Simulation summary

## Y2Se2Te (Immm), on the lattice of Sc2Se2Te
HSE06 results
calculated VBM–CBM gap: 1.29 eV

## Zn2In7 (P-31m)
MS-PBEl results
calculated VBM–CBM gap: 0.00 eV

## ZnCu2SiSSe3 (Cm), (001) in-plane biaxial strain of -0.8%
r2SCAN results
calculated VBM–CBM gap: 1.06 eV

## La2O2Se (I4/mmm)
HSE06 results
calculated VBM–CBM gap: 3.49 eV